Computed values

Task: estimate the BEEF-vdW result for the Ni(In) defect in cubic indium mononitride (12.5% Ni) (remark: doubtful: the moment doesn't fit the electron count, so bands are partly filled on this k-mesh).
Answer: net spin magnetisation per cell 2.749 Bohr magnetons and highest spin magnetic moment among all atomic sites 1.564 Bohr magnetons

Q: What does PBEsol+D3(BJ) give for the P(S) defect (site 3 of 3) in monoclinic CsAgTeS3 [P21/c] (1 in 12)?
A: The net spin magnetisation per cell is 1 Bohr magnetons and the highest spin magnetic moment among all atomic sites is 0.443 Bohr magnetons.

Q: What does PBEsol give for the Cl(Se) defect in monoclinic RuAsSe [P21/c] (1 in 12)?
A: The net spin magnetisation per cell is 0.996 Bohr magnetons and the highest spin magnetic moment among all atomic sites is 0.289 Bohr magnetons.

Q: What does PBEsol give for the Pb(Ta) defect in monoclinic lanthanum orthotantalate [P21/c] (12.5% Pb) (remark: doubtful: the moment doesn't fit the electron count, so bands are partly filled on this k-mesh)?
A: The net spin magnetisation per cell is 0.857 Bohr magnetons and the highest spin magnetic moment among all atomic sites is 0.120 Bohr magnetons.

Task: estimate the HSE06 result for the neutral Ag(Co) defect in cubic TaCo4Ag [F-43m] (24-atom cell) (remark: doubtful).
Answer: net spin magnetisation per cell 23.5 Bohr magnetons

Task: estimate the PBEsol result for a neutral Ge vacancy in CdZnGeO4 [I212121] (28-atom cell).
Answer: net spin magnetisation per cell 4 Bohr magnetons and highest spin magnetic moment among all atomic sites 0.616 Bohr magnetons

Task: estimate the PBEsol+SOC result for the Cu(In) defect in monoclinic indium orthoniobate (25% Cu).
Answer: net spin magnetisation per cell 1.996 Bohr magnetons, highest spin magnetic moment among all atomic sites 0.869 Bohr magnetons and largest orbital moment magnitude on any atom 0.090 Bohr magnetons

Task: estimate the PBEsol result for As substituting for O (4-fold site) in bridgmanite (MgSiO3) [Pnma] (1 in 24).
Answer: net spin magnetisation per cell 1 Bohr magnetons and highest spin magnetic moment among all atomic sites 0.316 Bohr magnetons